Simulation summary

When an In atom (bonded to 5 O; 3.31 Å from the defect) at an O vacancy holding one H (charge +1; as H on metal; the missing O was bonded to 2 Ga and 1 Zn; nearest metals Ga at 1.9 Å, Zn at 2.7 Å, Ga at 3.1 Å, Zn at 3.2 Å and Ga at 3.3 Å) in low-density a-InGaZnO4 (ρ = 5.24 g/cm³) is calculated with LAK on r2SCAN geometries (remark: such values missed their lab check, which had only other elements; a learned potential made the glass), the nuclear quadrupole interaction constant C_Q(¹¹⁵In) is 336 MHz.